When the reaction GeCl4(g) → GeCl3* + Cl* (dissociative adsorption) at two neighbouring rebonded atoms at a step's foot (bare Si and bare Si) on Si(001)-(2×1) with SB steps having rebonded edges and H passivation away from the reaction site (A = 4.73 nm² per surface cell) is calculated with r²SCAN+rVV10 (remark: this method missed its lab check on barriers; a lower path may exist), the ΔE‡ (from the adsorbed state) is 0.12 eV, the E_TS relative to separated reactants is -0.30 eV, the barrier for the reverse reaction is 3.08 eV and the overall reaction barrier, maximum energy rise from any state to a subsequent state is 0.12 eV.
When the reaction OctPO3H2 → C8H18O3P* + H* (by O-H scission, opening one of the surface's Si-O bonds; OctPO3H2 = octylphosphonic acid) on amorphous SiO2 with 4.1 OH per nm² (2.90 nm² cell) is calculated with HSE06-D3(BJ)//r²SCAN+rVV10 (remark: r2SCAN+rVV10 missed its lab check on barriers; a lower path may exist; one patch of a glass that a learned potential made; the slab has a lower form), the barrier height measured from the adsorbed state is 0.73 eV and the E_TS relative to the separated reactants is -1.19 eV.